Computed values

Calculations on Nb₂Co₃Rh₃ (space group Pmmm) with r2SCAN meta-GGA yield an Im ε_inter at ħω = 3 eV of 32 and an Im ε_inter at ħω = 5 eV of 8.6. With r2SCAN meta-GGA, we obtain for Sr3Ni2Cu4P6 (space group Immm) an Im ε_inter at ħω = 0.5 eV of 63, an Im ε_inter at ħω = 0.75 eV of 40, an Im ε_inter at ħω = 1 eV of 22, an Im ε_inter at ħω = 1.25 eV of 16, an Im ε_inter at ħω = 1.5 eV of 11 and an Im ε_inter at ħω = 2 eV of 7.0. Calculations on La₃ZnN (space group R3̄c) with r2SCAN+rVV10 yield an Im ε_inter at ħω = 0.5 eV of 56, an Im ε_inter at ħω = 0.75 eV of 40, an Im ε_inter at ħω = 1 eV of 37, an Im ε_inter at ħω = 1.25 eV of 28, an Im ε_inter at ħω = 1.5 eV of 21 and an Im ε_inter at ħω = 2 eV of 18. Calculations on CaPt₄Si₁₂ (space group Im3̄) with r2SCAN meta-GGA yield an Im ε_inter at ħω = 0.5 eV of 139, an Im ε_inter at ħω = 0.75 eV of 64, an Im ε_inter at ħω = 1 eV of 49, an Im ε_inter at ħω = 1.25 eV of 28, an Im ε_inter at ħω = 1.5 eV of 15 and an Im ε_inter at ħω = 2 eV of 9.4. With r2SCAN meta-GGA, we obtain for Hf₃Rh₂Ir (space group P3̄m1) an Im ε_inter at ħω = 0.5 eV of 101, an Im ε_inter at ħω = 0.75 eV of 43, an Im ε_inter at ħω = 1 eV of 20, an Im ε_inter at ħω = 1.25 eV of 15, an Im ε_inter at ħω = 1.5 eV of 13 and an Im ε_inter at ħω = 2 eV of 7.0. With r2SCAN meta-GGA, we obtain for Ca3YB24 (space group Cmmm) an Im ε_inter at ħω = 0.5 eV of 13, an Im ε_inter at ħω = 0.75 eV of 3.1, an Im ε_inter at ħω = 1 eV of 0.89, an Im ε_inter at ħω = 1.25 eV of 0.39, an Im ε_inter at ħω = 1.5 eV of 0.24 and an Im ε_inter at ħω = 2 eV of 0.35. Calculations on Sc2O2Te (space group P63/mmc) with r2SCAN meta-GGA yield an Im ε_inter at ħω = 3 eV of 6.0 and an Im ε_inter at ħω = 5 eV of 8.3. With r2SCAN meta-GGA, we obtain for Ca₂Ni₄PtAs₃ (space group P4̄m2) an Im ε_inter at ħω = 3 eV of 6.3 and an Im ε_inter at ħω = 5 eV of 7.2. Calculations on Ag₆SnTe₄ (space group Fmm2) with r2SCAN+rVV10 yield an Im ε_inter at ħω = 3 eV of 17 and an Im ε_inter at ħω = 5 eV of 8.6. Calculations on Mg2Pd2In (space group R-3m) with r2SCAN meta-GGA yield an Im ε_inter at ħω = 0.5 eV of 19, an Im ε_inter at ħω = 0.75 eV of 12, an Im ε_inter at ħω = 1 eV of 13, an Im ε_inter at ħω = 1.25 eV of 14, an Im ε_inter at ħω = 1.5 eV of 10 and an Im ε_inter at ħω = 2 eV of 5.4. Calculations on SrRh₄Sb₂ (space group P4₂/mnm) with r2SCAN meta-GGA yield an Im ε_inter at ħω = 0.5 eV of 42, an Im ε_inter at ħω = 0.75 eV of 31, an Im ε_inter at ħω = 1 eV of 35, an Im ε_inter at ħω = 1.25 eV of 34, an Im ε_inter at ħω = 1.5 eV of 30 and an Im ε_inter at ħω = 2 eV of 23. With r2SCAN+rVV10, we obtain for Ba6GaBr5 (space group C2/m) an Im ε_inter at ħω = 0.5 eV of 11, an Im ε_inter at ħω = 0.75 eV of 13, an Im ε_inter at ħω = 1 eV of 10, an Im ε_inter at ħω = 1.25 eV of 8.8, an Im ε_inter at ħω = 1.5 eV of 6.1 and an Im ε_inter at ħω = 2 eV of 5.0. With r2SCAN meta-GGA, we obtain for Mg₄RhAg₂ (space group R3̄m) an Im ε_inter at ħω = 3 eV of 7.0 and an Im ε_inter at ħω = 5 eV of 3.1. Calculations on Ta2Nb3Mo2 (space group C2/m) with r2SCAN meta-GGA yield an Im ε_inter at ħω = 3 eV of 21 and an Im ε_inter at ħω = 5 eV of 19. With r2SCAN meta-GGA, we obtain for Gd₃OsAl₃Ge₂ (space group P6̄2m) an Im ε_inter at ħω = 3 eV of 21 and an Im ε_inter at ħω = 5 eV of 9.8. With r2SCAN meta-GGA, we obtain for Sr₂Rh₃ZnSn₄ (space group P4̄m2) an Im ε_inter at ħω = 3 eV of 6.2 and an Im ε_inter at ħω = 5 eV of 6.2. Calculations on Nb₃RuB₇ (space group Cmcm) with r2SCAN meta-GGA yield an Im ε_inter at ħω = 3 eV of 14 and an Im ε_inter at ħω = 5 eV of 10. Calculations on Ti2PdC (space group Cmcm) with r2SCAN meta-GGA yield an Im ε_inter at ħω = 0.5 eV of 78, an Im ε_inter at ħω = 0.75 eV of 42, an Im ε_inter at ħω = 1 eV of 26, an Im ε_inter at ħω = 1.25 eV of 23, an Im ε_inter at ħω = 1.5 eV of 24 and an Im ε_inter at ħω = 2 eV of 21. With r2SCAN meta-GGA, we obtain for Ti₄TaGe₃ (space group I4/mcm) an Im ε_inter at ħω = 0.5 eV of 65, an Im ε_inter at ħω = 0.75 eV of 40, an Im ε_inter at ħω = 1 eV of 28, an Im ε_inter at ħω = 1.25 eV of 26, an Im ε_inter at ħω = 1.5 eV of 20 and an Im ε_inter at ħω = 2 eV of 17. Calculations on Hf₃PdPt₂In₂Al (space group Amm2) with r2SCAN meta-GGA yield an Im ε_inter at ħω = 3 eV of 13 and an Im ε_inter at ħω = 5 eV of 12. With r2SCAN meta-GGA, we obtain for Zr₃C₂ (space group Fddd) an Im ε_inter at ħω = 3 eV of 10 and an Im ε_inter at ħω = 5 eV of 9.4. With r2SCAN meta-GGA, we obtain for HfTiPdAu (space group P4mm) an Im ε_inter at ħω = 3 eV of 16 and an Im ε_inter at ħω = 5 eV of 7.4. Calculations on Ba₂Mg₂SnSi (space group P4mm) with r2SCAN meta-GGA yield an Im ε_inter at ħω = 0.5 eV of 9.5, an Im ε_inter at ħω = 0.75 eV of 4.4, an Im ε_inter at ħω = 1 eV of 4.5, an Im ε_inter at ħω = 1.25 eV of 4.8, an Im ε_inter at ħω = 1.5 eV of 6.4 and an Im ε_inter at ħω = 2 eV of 23. Calculations on Sc₅Al (space group P4/mmm) with r2SCAN meta-GGA yield an Im ε_inter at ħω = 0.5 eV of 66, an Im ε_inter at ħω = 0.75 eV of 49, an Im ε_inter at ħω = 1 eV of 31, an Im ε_inter at ħω = 1.25 eV of 25, an Im ε_inter at ħω = 1.5 eV of 19 and an Im ε_inter at ħω = 2 eV of 14. With r2SCAN meta-GGA, we obtain for LaRuGa (space group P4/nmm) an Im ε_inter at ħω = 3 eV of 15 and an Im ε_inter at ħω = 5 eV of 7.6. With r2SCAN meta-GGA, we obtain for Au₂InAl (space group P2₁/m) an Im ε_inter at ħω = 3 eV of 9.6 and an Im ε_inter at ħω = 5 eV of 3.8. With r2SCAN meta-GGA, we obtain for SrNiZnGa (space group R3m) an Im ε_inter at ħω = 3 eV of 5.0 and an Im ε_inter at ħω = 5 eV of 4.4. Calculations on Sr₂Mg₁₇ (space group R3̄m) with r2SCAN meta-GGA yield an Im ε_inter at ħω = 0.5 eV of 112, an Im ε_inter at ħω = 0.75 eV of 58, an Im ε_inter at ħω = 1 eV of 52, an Im ε_inter at ħω = 1.25 eV of 45, an Im ε_inter at ħω = 1.5 eV of 33 and an Im ε_inter at ħω = 2 eV of 15. With r2SCAN meta-GGA, we obtain for Ta₂V (space group Cmcm) an Im ε_inter at ħω = 0.5 eV of 64, an Im ε_inter at ħω = 0.75 eV of 51, an Im ε_inter at ħω = 1 eV of 47, an Im ε_inter at ħω = 1.25 eV of 45, an Im ε_inter at ħω = 1.5 eV of 42 and an Im ε_inter at ħω = 2 eV of 36. With r2SCAN meta-GGA, we obtain for Ca2PdGa3 (space group Fmmm) an Im ε_inter at ħω = 0.5 eV of 38, an Im ε_inter at ħω = 0.75 eV of 25, an Im ε_inter at ħω = 1 eV of 25, an Im ε_inter at ħω = 1.25 eV of 22, an Im ε_inter at ħω = 1.5 eV of 16 and an Im ε_inter at ħω = 2 eV of 12. Calculations on YCu₈Al₄ (space group I4/mmm) with r2SCAN meta-GGA yield an Im ε_inter at ħω = 0.5 eV of 105, an Im ε_inter at ħω = 0.75 eV of 55, an Im ε_inter at ħω = 1 eV of 50, an Im ε_inter at ħω = 1.25 eV of 34, an Im ε_inter at ħω = 1.5 eV of 25 and an Im ε_inter at ħω = 2 eV of 13. With r2SCAN meta-GGA, we obtain for Sc₆SiAs₂S₃ (space group C2/m) an Im ε_inter at ħω = 3 eV of 8.8 and an Im ε_inter at ħω = 5 eV of 7.1.